Computed values

r²SCAN run on near-interface B–H complex (B on the Si site) in HfO2/Si(001), 3.1 Å deep in Si, interface 1, top HfO2/Si(001) interface (remark: one site in one model; one charge is only metastable; the passivant doesn't stay bonded at the defect; its depth differs with its charge; the same calculation in HSE06 missed its lab check) finished: thermodynamic transition level ε(0/-1) relative to the Si valence band maximum = 1.18 eV, thermodynamic transition level ε(0/-2) relative to the Si valence band maximum = 1.24 eV
HSE06 run on O vacancy near the interface of HfO2 on SiO2 on Si(001), in amorphous HfO2, 3.6 Å away from interface 3, which is the second interface between SiO2 and HfO2, with 3 bonds to Hf (remark: one site in one model; a metastable level; this method missed its lab check) finished: thermodynamic transition level ε(+1/0) relative to the Si valence band maximum = 0.52 eV, Ec − E(+1/0), Si = 0.61 eV, defect level (+1/0) above EV of a-HfO2 = 3.74 eV, E_CBM(a-HfO2) − ε(+1/0) = 1.81 eV, defect level (+1/0) above EV of a-SiO2 = 4.38 eV, E_CBM(a-SiO2) − ε(+1/0) = 3.10 eV
HSE06 run on interstitial H near the interface of ZrO2/SiO2 on Si(001), 0.7 Å into the amorphous SiO2 from interface 1, the upper (001) face of Si against SiO2, bonded to 2 Si at charge +1, bonded to 1 Zr at charge -1 (remark: one site in one model; its depth differs with its charge; this method missed its lab check) finished: thermodynamic transition level ε(+1/-1) relative to the Si valence band maximum = 0.13 eV, Ec − E(+1/-1), Si = 0.99 eV, defect level (+1/-1) above EV of a-SiO2 = 4.04 eV, E_CBM(a-SiO2) − ε(+1/-1) = 3.43 eV, defect level (+1/-1) above EV of a-ZrO2 = 3.22 eV, E_CBM(a-ZrO2) − ε(+1/-1) = 1.84 eV
HSE06 run on near-interface N vacancy complexed with 2 H atoms at Si3N4/Si(001), 0.3 angstroms inside the Si3N4 (amorphous) from interface 1 (remark: one site in one model; this method missed its lab check) finished: thermodynamic transition level ε(+1/-1) relative to the Si valence band maximum = 1.04 eV